Within r2SCAN, Sr2AgAl3 in Cm is found to have a minimum directional plasma frequency of 2.52 eV, a maximum plasma frequency over all directions of 4.24 eV, a plasma frequency for light polarized along a of 3.39 eV, an ω_p,b of 4.24 eV, a c-axis plasma frequency of 2.71 eV and a root mean square Fermi velocity of 4.26 10⁵ m/s.
Within r2SCAN, the (001) face of Ni3PtSi4 in P21/m, #11 (without spin polarization) is found to have an electron work function of 4.72 eV.